DFT results

r2SCAN+SOC run on PdTa (space group P4/nmm, No. 129), Y atom occupying a Pd lattice site (YPd), 1 out of 16 (remark: doubtful: it includes the strain energy of another functional's geometry) finished: substitution energy = 2.47 eV